Calculated properties

According to transition-state theory on r²SCAN+rVV10, the reaction O-H* + AlMe2(OiPr) → O-AlMe(OiPr)* + CH4 (AlMe2(OiPr) = isopropoxodimethylaluminium) at a full inhibitor layer of bis(dimethylamino)dimethylsilane (bound by SiMe2(NMe2)2 + H* → SiC4H12N* + C2H7N; 1.8 per nm²) on amorphous Al2O3 with 7.2 OH per 100 Å² of surface (A = 1.11 nm², P = 10 Pa) (remark: not checked against measurements; one patch of a glass that a learned potential made; the slab has a lower form; with estimated vibrations) has a Arrhenius activation energy of the reaction from the adsorbed state (250 °C) of 0.96 eV, a log10 of the prefactor of the reaction from the adsorbed state in s⁻¹ (250 °C) of 13.1, a log10 of the rate constant of the reaction from the adsorbed state in s⁻¹ (250 °C) of 3.8, a log10 of the reverse rate constant in s⁻¹ (250 °C) of -4.8 and a log10 of the reaction probability per collision (250 °C) of 0.0.

At the transition-state theory on optB88-vdW//r²SCAN+rVV10 level, the reaction BuSH → SBu* + H* (by S-H scission; BuSH = butanethiol) on pristine Cu(111) (A = 0.88 nm², P = 10 Pa) (remark: r2SCAN+rVV10 missed its lab check on sticking probabilities) shows a Arrhenius activation energy of the reaction from the adsorbed state (250 °C) of 0.45 eV, a log10 of the rate constant of the reaction from the adsorbed state in s⁻¹ (250 °C) of 8.8, a log10 of the reverse rate constant in s⁻¹ (250 °C) of 4.3 and a log10 of the reaction probability per collision (250 °C) of -0.2.

According to transition-state theory on rev-vdW-DF2//r²SCAN+rVV10, the reaction Ta(NMe2)5 → Ta(NMe2)4* + NMe2* (Ta(NMe2)5 = pentakis(dimethylamido)tantalum) at a full inhibitor layer of acetylacetone (enol) (bound by Hacac → C5H7O2* + ½ H2; 2.7 per nm²) on pristine W(110) (A = 1.48 nm², P = 10 Pa) (remark: not checked against measurements; from a constrained structure, not a true saddle; with estimated vibrations) has a Arrhenius activation energy of the reaction from the adsorbed state (250 °C) of 5.06 eV, a log10 of the rate constant of the reaction from the adsorbed state in s⁻¹ (250 °C) of -39.1 and a log10 of the reaction probability per collision (250 °C) of -53.5.

At the transition-state theory on rev-vdW-DF2//r²SCAN+rVV10 level, the reaction MoF5* + H2 → MoHF4* + HF on amorphous Ta2O5 with 4.7 OH per nm² plus the O-MoF5* groups left by O-H* + MoF6 → O-MoF5* + HF (A = 1.27 nm², P = 10 Pa) (remark: not checked against measurements; a lower path may exist; one patch of a glass that a learned potential made; the precursor's own reaction is doubtful; the slab has a lower form) shows a Arrhenius activation energy of the reaction from the adsorbed state (250 °C) of 1.42 eV, a log10 of the rate constant of the reaction from the adsorbed state in s⁻¹ (250 °C) of -3.9, a log10 of the reverse rate constant in s⁻¹ (250 °C) of 10.0 and a log10 of the reaction probability per collision (250 °C) of -16.8.

At the transition-state theory on rev-vdW-DF2//r²SCAN+rVV10 level, the reaction Ru(cymene)(chd) → C16H21Ru* + H* (by C-H scission; Ru(cymene)(chd) = (1,3-cyclohexadiene)(p-cymene)ruthenium) at a full inhibitor layer of acetylacetone (enol) (bound by Hacac → C5H7O2* + ½ H2; 2.5 per nm²), less one molecule per cell, on bare Ru(0001) (1.57 nm² cell, gas at 10 Pa) (remark: not checked against measurements; the top may be a constrained point on the way into the layer; with estimated vibrations) shows a Arrhenius activation energy of the reaction from the adsorbed state (250 °C) of 0.70 eV, a log10 of the rate constant of the reaction from the adsorbed state in s⁻¹ (250 °C) of 5.6 and a log10 of the reaction probability per collision (250 °C) of -6.0.

According to transition-state theory on rev-vdW-DF2//r²SCAN+rVV10, the reaction O-H* + MoO2Cl2 → O-MoO2Cl* + HCl at a full inhibitor layer of acetic acid (bound by AcOH + OH* → C2H3O2* + H2O; 3.4 per nm²) on amorphous SiO2 with 4.1 OH per 100 Å² of surface (A = 1.45 nm², P = 10 Pa) (remark: not checked against measurements; one patch of a glass that a learned potential made; the slab has a lower form; with estimated vibrations) has a Arrhenius activation energy of the reaction from the adsorbed state (400 °C) of 1.40 eV, a log10 of the rate constant of the reaction from the adsorbed state in s⁻¹ (400 °C) of 2.7, a log10 of the reverse rate constant in s⁻¹ (400 °C) of 8.0 and a log10 of the reaction probability per collision (400 °C) of -10.7.

At the transition-state theory on rev-vdW-DF2//r²SCAN+rVV10 level, the reaction [C4H9S]* + Ru(PhEt)(Et-chd) → [C4H9S]Ru(PhEt)* + Et-chd (Ru(PhEt)(Et-chd) = (1-ethyl-1,4-cyclohexadiene)(ethylbenzene)ruthenium) at a full inhibitor layer of butanethiol (bound by BuSH → C4H9S* + ½ H2; 5.6 per nm²) on clean TiN(100) (A = 1.78 nm², P = 10 Pa) (remark: not checked against measurements; from a constrained structure, not a true saddle; its electronic state is in doubt; the reference layer relaxed to a lower form; with estimated vibrations) shows a Arrhenius activation energy of the reaction from the adsorbed state (250 °C) of 6.86 eV, a log10 of the rate constant of the reaction from the adsorbed state in s⁻¹ (250 °C) of -52.2 and a log10 of the reaction probability per collision (250 °C) of -67.8.

At the transition-state theory on rev-vdW-DF2//r²SCAN+rVV10 level, the reaction MoO2Cl2 → MoO2Cl* + Cl* at a full inhibitor layer of bis(dimethylamino)dimethylsilane (bound by SiMe2(NMe2)2 → SiC6H17N2* + ½ H2; 2.0 per nm²) on bare Mo(110) (1.54 nm² cell, gas at 10 Pa) (remark: not checked against measurements; from a constrained structure, not a true saddle; the adsorbed precursor is ionized, so this holds only at about one per cell; the inhibitors move aside, over an unknown barrier; the top may be a constrained point on the way into the layer; with estimated vibrations) shows a Arrhenius activation energy of the reaction from the adsorbed state (400 °C) of 0.25 eV and a log10 of the rate constant of the reaction from the adsorbed state in s⁻¹ (400 °C) of 9.9.

At the transition-state theory on ωB97M-V//r²SCAN+rVV10 level, the reaction AsH3 → AsH2* + H* (with the H going to the surface's N, opening one of the surface's Si-N bonds) on amorphous Si3N4 with 4.3 NH2 and 4.3 NH per nm² (1.16 nm² cell, gas at 10 Pa) (remark: r2SCAN+rVV10 missed its lab check on sticking probabilities; its edge-sharing tetrahedra may be unusually reactive; one patch of a glass that a learned potential made; the slab has a lower form) shows a Arrhenius activation energy of the reaction from the adsorbed state (250 °C) of 1.18 eV, a log10 of the rate constant of the reaction from the adsorbed state in s⁻¹ (250 °C) of 0.9, a log10 of the reverse rate constant in s⁻¹ (250 °C) of 5.6 and a log10 of the forward rate per site in s⁻¹, ignoring the reverse reaction (250 °C) of -6.7.

At the transition-state theory on optB88-vdW//r²SCAN+rVV10 level, the reaction O-H* + HfCp(NMe2)3 → O-Hf(C5H5)(NMe2)2* + HNMe2 (HfCp(NMe2)3 = (cyclopentadienyl)tris(dimethylamido)hafnium) at a full inhibitor layer of butanoic acid (bound by nPrCOOH + OH* → C4H7O2* + H2O; 5.0 per nm²), less one molecule per cell, on amorphous HfO2 with 6.7 OH per nm² (1.19 nm² cell, gas at 10 Pa) (remark: not checked against measurements; a surface atom is drawn up, over an unknown barrier; an unconfirmed saddle; one patch of a glass that a learned potential made; with estimated vibrations) shows a Arrhenius activation energy of the reaction from the adsorbed state (250 °C) of 1.82 eV, a log10 of the rate constant of the reaction from the adsorbed state in s⁻¹ (250 °C) of -6.9, a log10 of the reverse rate constant in s⁻¹ (250 °C) of 7.8 and a log10 of the reaction probability per collision (250 °C) of -15.0.

According to transition-state theory on optB88-vdW//r²SCAN+rVV10, the reaction O-H* + Ru(EtCp)(NC4H4) → O-Ru(EtCp)* + pyrrole (Ru(EtCp)(NC4H4) = (ethylcyclopentadienyl)(pyrrolyl)ruthenium) on hydroxylated monoclinic ZrO2(-111), with 4.5 bridging OH per nm² (1.33 nm² cell, gas at 10 Pa) (remark: r2SCAN+rVV10 missed its lab check on sticking probabilities; a higher saddle may lie on the way; a lower path may exist) has a Arrhenius activation energy of the reaction from the adsorbed state (250 °C) of 1.39 eV, a log10 of the rate constant of the reaction from the adsorbed state in s⁻¹ (250 °C) of 0.7, a log10 of the reverse rate constant in s⁻¹ (250 °C) of 3.9 and a log10 of the reaction probability per collision (250 °C) of -2.8.

At the transition-state theory on rev-vdW-DF2//r²SCAN+rVV10 level, the reaction Ru(C6H6)(chd) → Ru(chd)* + C6H6* (Ru(C6H6)(chd) = (benzene)(1,3-cyclohexadiene)ruthenium) on bare Co(0001) (0.84 nm² cell, gas at 10 Pa) (remark: this method missed its lab check on sticking probabilities; a higher saddle may lie on the way; crowded by its periodic images; the adsorbed molecule has a nearly broken bond; the saddle may be that of another motion) shows a Arrhenius activation energy of the reaction from the adsorbed state (250 °C) of 0.59 eV, a log10 of the rate constant of the reaction from the adsorbed state in s⁻¹ (250 °C) of 6.9 and a log10 of the forward rate per site in s⁻¹, ignoring the reverse reaction (250 °C) of 4.2.

According to transition-state theory on rev-vdW-DF2//r²SCAN+rVV10, the reaction O-H* + MoO2Cl2 → O-MoO2Cl* + HCl at a full inhibitor layer of (dimethylamino)trimethylsilane (bound by SiMe3(NMe2) + H* → SiC3H9* + C2H7N; 2.7 per nm²) on amorphous WO3 with 4.1 OH per nm² (a model of tungsten's native oxide) (1.46 nm² cell, gas at 10 Pa) (remark: not checked against measurements; from a constrained structure, not a true saddle; one patch of a glass that a learned potential made; the products lie above the transition state; with estimated vibrations) has a Arrhenius activation energy of the reaction from the adsorbed state (400 °C) of 1.44 eV, a log10 of the rate constant of the reaction from the adsorbed state in s⁻¹ (400 °C) of 1.0 and a log10 of the reaction probability per collision (400 °C) of -14.2.

According to transition-state theory on optB88-vdW//r²SCAN+rVV10, the reaction Ru(tmm)(CO)3 → C7H5O3Ru* + H* (by C-H scission, and then H2O leaves to the gas; Ru(tmm)(CO)3 = tricarbonyl(trimethylenemethane)ruthenium) at a full inhibitor layer of acetylacetone (enol) (bound by Hacac + OH* → C5H7O2* + H2O; 2.8 per nm²), less one molecule per cell, on (0001) surface of wurtzite CoO bearing 5.7 bridging OH groups per square nanometre, representing cobalt native oxide (A = 1.40 nm², P = 10 Pa) (remark: not checked against measurements; an unconfirmed saddle; other bonds change too; this method nearly closes the oxide's gap; with estimated vibrations) has a Arrhenius activation energy of the reaction from the adsorbed state (250 °C) of 0.60 eV, a log10 of the rate constant of the reaction from the adsorbed state in s⁻¹ (250 °C) of 6.8, a log10 of the reverse rate constant in s⁻¹ (250 °C) of 11.5 and a log10 of the reaction probability per collision (250 °C) of -5.8.